orthorhombic ordered Cs$_{0.25}$Rb$_{0.75}$CN (No. 42) was studied in HSE06, where its E$_{form}$ equals -0.29 eV per atom.

Within r2SCAN+rVV10, cubic intermetallic CaMgLaAg (No. 216) is found to have an atomic volume of 28.1 Å^3/atom.